Computed values

crystal & space group & functional & remark & result & lab value \\
\hline
Mn1 O1 Sb1 Sm1 & P4/nmm & r²SCAN & 4f levels left out & computed electronic band gap 0.55 eV & - \\
Rb2HfBr6 & P-3m1 & r²SCAN+rVV10 & - & magnetic moment per atom 0.00 μB/atom & - \\
Ga1 Ge1 Mg1 N3 & P2$_{1}$ & a calculation of effective masses (r²SCAN on HSE06's structure, without spin-orbit coupling) & - & r2SCAN-calculated average m$_{h}$* 0.93 m0; m*$_{DOS}$,e 0.24 m0; minimum directional electron effective mass 0.23 m0; electron effective mass in the heaviest direction 0.26 m0; splitting between the lowest and next conduction bands at the conduction band minimum 2.38 eV; hole DOS mass 1.42 m0 & - \\
Sr3Si3H2 & Cmcm & GGA-PBEsol & - & degree of current spin polarization (negative when minority-spin dominated) 0.0 %; intermediate-to-minimum plasma frequency ratio 1.9 & - \\
B1 Na1 O6 Si2 & P4$_{3}$ & GGA-PBEsol & without LO-TO splitting & highest-frequency Γ mode without LO–TO splitting 1170 cm-1 & - \\
stannous sulfate & C2/c & r²SCAN+rVV10 & - & ΔE$_{f}$ -1.50 eV/atom & SnSO4 (Pnma): formation enthalpy = -887 kJ/mol (298.15 K) \\
Na4CdO3 & Imm2 & r²SCAN & - & electron Fröhlich coupling constant α 2.16; binding energy of the large electron polaron 88.3 meV; dimensionless Fröhlich parameter α (holes) 10.28; mean LO-phonon energy E$_{LO}$ 40 meV; electronic dielectric constant used for the polaron calculation 3.36; total (electronic + ionic) dielectric constant used for polaron modeling 10.3 & - \\
C1 Sc2 Tl1 & R3m & GGA-PBEsol & - & volume 18.1 A^3/atom & - \\
rubidium germanium iodide & Cc & r²SCAN+rVV10 & - & calculated density 4.57 g/cm³; energy above the lowest-energy combination of other phases 14 meV/atom; cohesive energy E$_{c}$ 2.73 eV/atom & - \\
As2 Ca1 Cu2 Li2 & R$\bar{3}$m & r²SCAN & - & magnetic moment per atom 0.00 μB/atom & - \\
tetragonal zinc fluoride & - & r²SCAN+rVV10 & - & computed electronic band gap 4.22 eV & band gap = 7.0 eV \\
H3 Mo1 Ti1 & Cmme & r²SCAN & the magnetic order is undecided & magnetic moment per atom 0.04 μB/atom & - \\